DFT results

Task: estimate the rev-vdW-DF2//r2SCAN+rVV10 result for the etch step (*Ge)2GeI2 + HI(g) → (*Ge)GeI3 + *GeH (HI breaking the Ge-Ge back bond; once the site has reacted with 1 HI) on Ge(100)-(2×1), with one H on each dimer atom (1.28 nm² cell) (remark: not checked against measurements).
Answer: adsorption energy of the pre-reaction complex (negative if exothermic) -0.27 eV and energy change on forming the product from the separated reactants -0.45 eV

Task: estimate the PBEsol on HSE06 geometries result for Mg on Hf's site next to Nb on Hf's site in monoclinic HfO2 [P21/c] (charge 0, spin 1/2, about C1 symmetry, nucleus: O with 2 Hf at 2.00 to 2.01 Å and 1 Mg at 2.11 Å, 2.72 Å from the atom with the most spin) (remark: this charge is never the stable one).
Answer: isotropic ¹⁷O HFCC -6.47 MHz, uniaxial hyperfine constant b of the oxygen-17 nucleus (A∥ = a + 2b) -14.2 MHz, ¹⁷O quadrupolar coupling constant CQ 1.58 MHz and site spin magnetisation (Voronoi-cell integration) 0.091 electrons

Q: What does HISS give for a N–vacancy defect pair (N_O–V_O) in β-gallium(III) oxide (on the O site with 4 Ga neighbours at a mean 2.01 Å and the O site with 3 Ga neighbours at a mean 1.87 Å, net spin 1 μB at charge +2 and 0 μB at charge +1, in a metastable form at charge +1) (remark: this method missed its lab check)?
A: The trap level Et − Ev (2+/+) is 2.99 eV and the trap depth Ec − Et (2+/+) is 2.40 eV.

Task: estimate the HSE06 result for a Si–vacancy defect pair (Si_As–V_Ga) in zinc-blende gallium(III) arsenide (net spin 0 μB at charge 0 and 1 μB at charge -1) (remark: it has rearranged away from the named sites; the same atoms are lower as another defect; one charge is never the lowest (negative U)).
Answer: trap level Et − Ev (0/-) 0.68 eV and trap depth Ec − Et (0/-) 0.67 eV

Q: What does HSE06 on r2SCAN+rVV10 geometries give for monolayer AlInSSe2 in the α-In2Se3 structure (bottom to top: Se-Al-S-In-Se) (relaxed from a polar start, fourfold metal below and sixfold above) (remark: not checked against measurements)?
A: The energy of the valence band top at the Gamma point measured from the vacuum level above is -6.719 eV and the E_CBM(Γ) − E_vac (top side) is -4.773 eV.

Task: estimate the r2SCAN result for an O atom (bonded to 3 In; 2.92 Å from the defect) at an O vacancy holding one H (charge +1; as H on metal; the missing O was bonded to 3 Ga; nearest metals Ga at 1.7 Å, Ga at 1.9 Å, Ga at 2.2 Å, In at 3.2 Å and Ga at 3.7 Å) in amorphous In-Ga-O with In:Ga = 1:2 (remark: such values missed their lab check; a learned potential made the glass; includes a lasting rearrangement of the glass).
Answer: ¹⁷O C_Q 5.55 MHz and quadrupolar asymmetry parameter ηQ 0.72

Task: estimate the HSE06 result for a Mg atom occupying a Ga lattice site (Mg_Ga) in cubic ordered Ga0.875Al0.125As [F-43m] (an ordered alloy, on the 24g site with 4 As neighbours at a mean 2.46 Å, with the pure elements as reservoirs) (remark: not checked against measurements).
Answer: defect formation enthalpy with the Fermi energy at midgap 0.13 eV, favored charge state for the Fermi level at the gap center -1 e and formation energy at the VBM for charge state -1 0.88 eV

Q: What does DD-PBE0 on HSE06 geometries give for a W atom occupying a Ga lattice site (W_Ga) in monoclinic InGaZnO4 (IGZO) [P2/m] (Ga and Zn ordered in rows, charge +1, spin 1, about Cs symmetry, nucleus: W with 5 O at 1.88 to 2.14 Å, part of the defect and with the most spin)?
A: The site spin magnetisation (Voronoi-cell integration) is 1.483 electrons.

Q: What does r2SCAN+rVV10 give for the reaction O-H* + Co(acac)3 → O-Co(acac)2* + Hacac (first ligand exchange) on low-cristobalite SiO2(101) with 4.9 single silanol groups per square nanometre (1.63 nm² cell) (remark: this method missed its lab check on barriers; a structure isn't fully relaxed; its electronic state is in doubt; the saddle may be that of another motion)?
A: The Ea (relative to the adsorbed state) is 1.45 eV, the ETS relative to separated reactants is 0.01 eV and the reverse activation energy from the adsorbed products is 1.13 eV.

Q: What does HSE06 ΔSCF give for an O atom (bonded to 1 Hf at 2.07 Å and 3 In at 2.15 to 2.41 Å; bonded to the added Hf; 2.4 Å into the bixbyite In2O3 from the interface) at Hf on In's site with added H (charge +2; 3.6 Å into the bixbyite In2O3 from the interface) in a stack of amorphous Al2O3 on the (001) surface of bixbyite In2O3 (remark: atoms' shifts narrowly missed their lab check; one small model of the interface)?
A: The O 1s binding energy shift with respect to the same atom without the defect is 0.94 eV.

Q: What does optB88-vdW//rev-vdW-DF2 give for the reaction HCOOH* → HCOO* + H* on Ru(10-15) precovered with 8.9 O per nm² (1.35 nm² cell) (remark: not checked against measurements; the search may have missed a lower arrangement of the layer)?
A: The reaction energy relative to isolated adsorbed species, without coadsorbate interactions is -0.17 eV.

Task: estimate the DD-r2SCAN result for a Ca–Zr defect pair (Ca_Y–Zr_Y) in cubic yttria (in its lowest form at each charge) (remark: not checked against measurements).
Answer: defect relaxation volume in charge state +1 at EF = E_VBM -3.9 Å^3 and ΔV_rel (q = +1, EF = EC) 0.7 Å^3

Q: What does HSE06 on r2SCAN geometries give for an O atom (bonded to 3 In at 2.08 to 2.21 Å) in amorphous phase of In-Ga-Zn-O with 3:2:1 cation stoichiometry (defect-free, quenched sample 4) (remark: such values missed their lab check; a learned potential made the glass)?
A: The ¹⁷O C_Q is 5.75 MHz.

Q: What does RPBE//r2SCAN+rVV10 give for the etch step *TiCl + HCl(g) → *TiCl-Cl + H (on 1 O) (HCl splitting its H-Cl bond; once the site has reacted with 1 HCl) on bare tetragonal SrTiO3(001), TiO2-ended (1.21 nm² cell) (remark: not checked against measurements)?
A: The adsorption energy of the unreacted molecule (negative = exothermic) is -0.31 eV.

Q: What does transition-state theory on rev-vdW-DF2//r2SCAN+rVV10 give for the etch step (*N)2(*NH)Si(NH2) + HF(g) + H2O(g) → (*N)2SiF(NH2)···*NH2 + H2O(g) (HF adding across the Si-N back bond (to *NH), with H2O as the proton's relay) on β-Si3N4(0001) terminated with 6.0 NH2/nm² and 6.0 NH/nm² (1.50 nm² cell) (remark: r2SCAN+rVV10 missed its lab check on barriers; a lower path may exist; the products lie above the transition state)?
A: The base-10 logarithm of the forward rate constant in s⁻¹ at 25 °C, with the adsorbed state as the initial state is -10.2, the base-10 logarithm of the forward rate constant in s⁻¹ at 250 °C, with the adsorbed state as the initial state is -0.6 and the base-10 logarithm of the forward rate constant in s⁻¹ at 600 °C, with the adsorbed state as the initial state is 4.5.

Task: estimate the LC-ωPBE result for a Si dangling bond (backed by two Si and one O) near the interface of SiO2 on Si(001) under 1.5% biaxial compression (0.7 Å into the Si from interface 2, total charge 0, reaction: Si• + H2 → Si-H + H) (remark: one path at one site in one model; the same calculation in HSE06 missed its lab check).
Answer: ΔE_rxn (separated reactants → separated products) 1.13 eV